Calculated properties

1. tetragonal Si3Ni2 (#139): r2SCAN theoretical band gap 0.00 eV
2. BaCaAuGa (R3m): PBEsol density of states within about 0.2 eV of the Fermi level 0.662 states/eV per atom, shear modulus (Hill average) 11.47 GPa, Young's modulus (Hill average) 29.21 GPa, elastic constant C11 64.38 GPa, elastic constant C12 22.28 GPa, elastic constant C13 13.72 GPa
3. Na2CsNbO4 (I-42m), -3% biaxial strain in the (001) plane, other dimensions held: HSE06 theoretical band gap 5.56 eV
4. trigonal Mg4STe3 (#156): MS1 mean electron effective mass 0.28 m_e
5. trigonal CuAgBr6 (#149): LDA (remark: without LO-TO splitting) highest zone-center phonon frequency 190 cm-1
6. hexagonal AlMo2TiC2 (#194): HSE06 lowest optical phonon at the zone centre (negative if imaginary) 71.24 cm⁻¹
7. trigonal SnCdPbS3 (#156), (0001)-plane biaxial strain: +1.5%: PBEsol energy relative to the unstrained cell 2.959 meV/atom, mean in-plane stress, positive in tension 1.361 GPa
8. cubic Al4SbBi3 (#215): r2SCAN hole mass (harmonic mean over directions) 0.075 m_e
9. Ti4BN3 (R-3m): LDA density of states within about 0.2 eV of the Fermi level 0.360 states/eV per atom
10. orthorhombic Sn4Rh4CaSr (#65), uniaxial [001] strain of +1.5%: PBEsol volume 21.8 Å³/atom
11. monoclinic GaTlK2Se6 (#8): LDA (remark: doubtful: the gap is so narrow that the bands may be inverted) hole mass (harmonic mean over directions) 0.295 m_e
12. B1 ZnO: HSE06 theoretical band gap 2.70 eV; vs experimental value: ZnO (P63mc): band gap 3.3 eV (298 K)
13. orthorhombic Sc2Se2Te (#71), fixed Y2Se2Te cell: OFR2 theoretical band gap 1.45 eV
14. TiSiO4 (I41/amd): PBEsol mean lattice thermal conductivity at 300 K 9.688 W/(m K), lattice thermal conductivity across the c axis at 300 K 9.922 W/(m K), lattice thermal conductivity along the c axis at 300 K 9.221 W/(m K), mean lattice thermal conductivity at 300 K with a single isotope of each element 9.749 W/(m K)
15. rhombohedral InCu2SbO6 (#146): PET-OMat-S (machine-learned potential) elastic constant C11 152.4 GPa, elastic constant C12 216.2 GPa, elastic constant C13 107.2 GPa, elastic constant C33 205.4 GPa, elastic constant C44 -54.50 GPa
16. hexagonal AuCaSi (#187): rev-vdW-DF2 density of states within about 0.2 eV of the Fermi level 0.420 states/eV per atom, mean Fermi velocity 6.382 10⁵ m/s